Formula & System & Method & Remark & Stable charge state q for any E$_{F}$ in the a-InGaZnO$_{4}$ gap [e] \\
\hline
O vacancy near the amorphous Al$_{2}$O$_{3}$/amorphous InGaZnO$_{4}$ interface & within a-Al$_{2}$O$_{3}$, 1.4 Å beyond interface 2, first shell of 3 Al & TASK & one site in one model; shallow levels aren't counted; a nearby site is lower; a lower state of another sort isn't counted; a lower structure may be missing & 2 \\
silicon substituting for gallium together with added hydrogen near the amorphous SiO$_{2}$/amorphous InGaZnO$_{4}$ interface & a-InGaZnO$_{4}$ side of interface 1, d = 2.5 Å & HSE06 & one site in one model; shallow levels aren't counted & 2 \\